First-principles data

Formula & Symmetry & System & Functional & Remark & Substitution energy [eV] \\
\hline
calcium ruthenium rhodium silicide (Ca2RuRh3Si4) & P-4m2 & Au(Rh) (site 2 of 3), 1 in 12 & PET-OMat-S (machine-learned potential) & - & 1.60 \\
sodium calcium silver bromide (NaCa2AgBr6) & R3 & Mg(Ca) (site 1 of 2), 1 in 6 & PET-OMat-S (machine-learned potential) & - & 1.87 \\
Y6CoSn2 intermetallic & P31m & Al(Sn), 1 in 6 & HSE06 & doubtful: it includes the strain energy of another functional's geometry & 0.86 \\
PtAg3 intermetallic & Pm-3m & Au(Pt), 1 in 8 & PBEsol & - & -0.40 \\
LiSr3IrO6 & R-3c & La substituting for Sr, 1 in 12 & HSE06 & doubtful: the cells may differ in a second way, such as a distortion that only some of them made, so their differences needn't come from the stated change & -2.65 \\
ordered Hf0.5Zr0.25Ti0.25N & P4/mmm & B(N) (next to 4 Hf and 2 Zr), 1 in 16 & PBEsol & - & 2.77 \\
tantalum boride (Ta3B4) & Immm & Ru(Ta) (7-fold site), 1 in 15 & MACE-MPA-0 (machine-learned potential) & - & 1.12 \\
HfZrTa2Se8 & Cm & Br substituting for Se (site 6 of 8), 1 in 16 & HSE06 & doubtful: it includes the strain energy of another functional's geometry & -0.23 \\